First-principles data

## Ge2Si3C3Sn2 [P3m1, #156], boron on the carbon site (site 1 of 3), 1 in 9
DFT (PBEsol) results
substitutional energy: -0.6 eV

## GaAlAs2 [P2/m, #10], silicon on the arsenic site (next to 1 Al, 1 As and 2 Ga), 1 in 16
DFT (PBEsol) results
substitutional energy: 1.0 eV

## TaSiC2 [P3m1, #156], vanadium on the tantalum site, 1 in 9
DFT (PBEsol) results
substitutional energy: 0.0 eV

## Ta2S5 [Pmmn, #59], tungsten on the tantalum site, 1 in 8
PET-MAD-S 1.6+D3(BJ) (machine-learned potential) results
substitutional energy: 1.8 eV

## beta-Y2Si2O7 [C2/m, #12], bismuth on the silicon site, 1 in 6
DFT (r2SCAN) results
remark: doubtful: it includes the strain energy of another functional's geometry
substitutional energy: 8.4 eV

## MgZnO2 [R-3m, #166], antimony on the magnesium site, under -1.6% of biaxial strain in the (0001) plane ({111} on the underlying cubic axes), 1 in 7
RPBE results
remark: doubtful: it includes the strain energy of another functional's geometry
substitutional energy: 7.7 eV

## HfTi3O8 [C222], N substituting for O (site 2 of 3), 1 in 24
MACE-MPA-0 (machine-learned potential) results
substitutional energy: 4.1 eV

## Cu2ZnSnS4 [I-42m, #121], phosphorus on the sulfur site, 1 in 16
PET-OMat-S (machine-learned potential) results
substitutional energy: 1.0 eV

## Ba4Se3S5 [P1, #1], antimony on the sulfur site (site 4 of 5), 1 in 15
DFT (PBE) results
remark: doubtful: it includes the strain energy of another functional's geometry
substitutional energy: 1.7 eV

## GeSi2 [P1, #1], indium on the silicon site (site 4 of 8), 1 in 16
MACE-MPA-0 (machine-learned potential) results
substitutional energy: 1.0 eV

## Ag3As [P63cm, #185], germanium on the arsenic site, 1 in 6
PET-OMat-S (machine-learned potential) results
substitutional energy: 0.0 eV

## SnSiO4 [Cmmm, #65], antimony on the tin site, 1 in 4
PET-OMAD-S (machine-learned potential) results
substitutional energy: 2.1 eV

## Ti2C [I41/amd, #141], oxygen on the carbon site, 1 in 8
MACE-MPA-0 (machine-learned potential) results
substitutional energy: -3.1 eV

## NbNi2Al [Fm-3m, #225], manganese on the niobium site, 1 in 8
PET-OMat-S (machine-learned potential) results
substitutional energy: 0.5 eV

## PtPdGeSi [P21/m], Sb substituting for Ge, 1 in 8
PET-OMAD-S (machine-learned potential) results
substitutional energy: 0.7 eV

## wurtzite GaAs [P63mc], Al substituting for Ga, 1 in 24
DFT (LDA) results
remark: doubtful: it includes the strain energy of another functional's geometry
substitutional energy: -0.3 eV

## defect chalcopyrite CdAl2Te4, lithium on the cadmium site, 1 in 5
DFT (PBE) results
substitutional energy: 0.0 eV

## Sn3S2Se4 [P3m1], Sb substituting for Sn (site 3 of 3), 1 in 12
PBE+D3(BJ) results
substitutional energy: 0.7 eV

## HfTe2 [P-3m1, #164], bismuth on the tellurium site, 1 in 18
PBE+D3(BJ) results
substitutional energy: 1.5 eV

## TaSi5C6 [P3m1, #156], gallium on the silicon site (site 4 of 5), 1 in 20
DFT (PBEsol) results
substitutional energy: 1.7 eV

## yavapaiite-type BaGeP2O8, fluorine on the oxygen site (4-fold site), 1 in 24
DFT (PBEsol) results
remark: doubtful
substitutional energy: 2.0 eV

## SnSi4C5 [R3m, #160], germanium on the silicon site (site 4 of 4), 1 in 16
DFT (PBE) results
substitutional energy: 1.2 eV

## Li4Mg3Cd [R-3m, #166], copper on the magnesium site (8-fold site), 1 in 12
DFT (LDA) results
substitutional energy: 0.5 eV

## CoAg [R-3m, #166], nickel on the silver site, 1 in 16
MACE-MPA-0 (machine-learned potential) results
substitutional energy: -0.4 eV

## MoReS3Se [P3m1], As substituting for Se, 1 in 4
r²SCAN+D3(BJ)-ATM+SOC results
remark: doubtful: it includes the strain energy of another functional's geometry
substitutional energy: -0.4 eV

## ZrTi3N4 [Pm-3m, #221], molybdenum on the zirconium site, 1 in 4
PET-OMAD-S (machine-learned potential) results
substitutional energy: 2.9 eV

## SnSSe [P3m1, #156], phosphorus on the sulfur site (site 2 of 2), 1 in 8
PET-OMat-S (machine-learned potential) results
remark: doubtful: it includes the strain energy of another functional's geometry
substitutional energy: 1.8 eV

## TaNbN [P31m, #157], carbon on the nitrogen site (site 2 of 2), 1 in 9
DFT (r2SCAN) results
substitutional energy: 1.2 eV

## TaNb3Sb4 [Cm, #8], titanium on the niobium site (site 2 of 4), 1 in 12
PET-MAD-S 1.6+D3(BJ) (machine-learned potential) results
substitutional energy: -0.7 eV

## Mg8SiGe3 [Pm-3m], Ca substituting for Mg, 1 in 16
DFT (PBE) results
remark: doubtful
substitutional energy: -0.3 eV

## SnSi2Ge3 [P3m1], In substituting for Si (site 2 of 2), 1 in 8
PW91 results
remark: doubtful: it includes the strain energy of another functional's geometry
substitutional energy: 0.3 eV

## MgHfB4 [Pmmm, #47], cadmium on the magnesium site, 1 in 4
DFT (LDA) results
remark: doubtful: it includes the strain energy of another functional's geometry
substitutional energy: 2.4 eV